Ru₇B₃(0001) on AuSn(0001) | r²SCAN+rVV10 | work of separation: 3.26 J m⁻² | minimum atom–atom distance between film and substrate: 2.66 Å | contact potential difference Φ(Ru₇B₃) − Φ(AuSn): 0.0312 eV
TiNiSn(100) deposited on Sr₂ZnN₂(001) | r²SCAN+rVV10 with HSE06 band edges | valence-band edge of TiNiSn above that of Sr₂ZnN₂: -0.0225 eV | conduction-band edge of TiNiSn above that of Sr₂ZnN₂: -1.05 eV
Ca₃PN(110) on SrTiO₃(100), coincidence cell 2 | r²SCAN+rVV10 | work of separation: 2.86 J m⁻² | minimum atom–atom distance between film and substrate: 1.82 Å | interface dipole barrier: -2.28 eV
1L-W₀.₇₅Mo₀.₂₅Te₂/1L-WSSe | r²SCAN+rVV10 with HSE06 band edges | conduction-band edge of W0.75Mo0.25Te2 above that of WSSe: -0.295 eV
Sb3Pd on amorphous HfO2 | r2SCAN meta-GGA (remark: a learned potential made the glass; this method failed a lab check: effective work function on HfO₂) | effective work function of the metal on the dielectric: 4.72 eV
Au(111)/PtS₂ monolayer | r²SCAN+rVV10 | W_ad (unrelaxed): 0.751 J m⁻² | interlayer distance: 2.55 Å | work function Φ of the contact: 5.19 eV | VL shift on addition of the two-dimensional layer: -0.122 eV
amorphous Si₀.₈B₀.₂O₁.₉/GaN | r2SCAN meta-GGA (remark: a learned potential made the glass) | volumetric mass density of the gate dielectric: 2.18 g/cm^3 | electronic contribution to the insulator's dielectric constant: 2.14
cubic ZnS(110) on Bi₂GeO₅(100), coincidence cell 2 | r²SCAN+rVV10 | work of separation: 0.505 J m⁻² | minimum atom–atom distance between film and substrate: 1.99 Å | interface dipole barrier: -0.0983 eV